First-principles data

At the PBEsol level, the lithium sodium oxide LiNaO in P4/nmm, tetragonal shows a frequency of the lowest Γ-point optical mode (negative values denote imaginary frequencies) of 171.0 cm^-1 and an average electronic part of the relative permittivity of 2.990.